DFT results

| Formula | Space group | Functional | Atomic volume [Å³/atom] |
|---|---|---|---|
| rhombohedral SrBi2O4 (strontium bismuth oxide) | R-3m | rev-vdW-DF2 | 20.1 |